Calculated properties

C15 ZrV2 in Fd-3m was studied in PBEsol, where its electronic density of states near the Fermi level (within about 0.2 eV) equals 1.867 states/eV per atom.
Within r2SCAN, Sr₂ZrNbO₆ in P4/mmm, tetragonal is found to have an electronic density of states near the Fermi level (within about 0.2 eV) of 0.207 states/eV per atom.
InCuSe in Cmme, orthorhombic was studied in PBE, where its heat of formation equals 0.1 eV atom⁻¹.
A free-standing 2D crystal of WHfTe₄ was studied in PBE, where its work function Φ equals 5.0 eV.
In the lab, CdTe (F-43m) shows a density of 5.86 g/cm³ (300 K). rocksalt cadmium(II) telluride in Fm3̄m, cubic was studied in PBE, where its D_calc equals 6.942 g/cm³, its ⟨d_NN⟩ equals 3.062 Å, its length of lattice vector a equals 6.124 Å and its minimum distance from Cd to any other atom equals 3.062 Å.
Within PBE, CuNi₂O₃ in Cmmm, orthorhombic is found to have a length of lattice vector a of 4.167 Å, a unit-cell parameter b of 13.06 Å, a lattice constant c of 4.166 Å, a D_calc of 6.706 g/cm³ and a ⟨d_NN⟩ of 2.070 Å.
InGaP₂ in Pmn2₁, orthorhombic was studied in r2SCAN, where its length of lattice vector a equals 4.005 Å, its unit-cell parameter b equals 8.053 Å, its lattice constant c equals 5.671 Å, its D_calc equals 4.476 g/cm³ and its ⟨d_NN⟩ equals 2.403 Å.
In₃PAs₂ in C222₁, orthorhombic was studied in r2SCAN, where its heat of formation equals -0.4 eV atom⁻¹.